formula & space group & system & method & remark & result \\
\hline
ZrNb4 & C2/m & lattice fixed to that of TiNb4 & PET-OMat-S (machine-learned potential) & without LO-TO splitting & highest-frequency Γ mode without LO–TO splitting 190 cm^-1 \\
HfNi2Si2 & I4/mmm & - & optB86b-vdW & - & heat of formation -0.76 eV/atom \\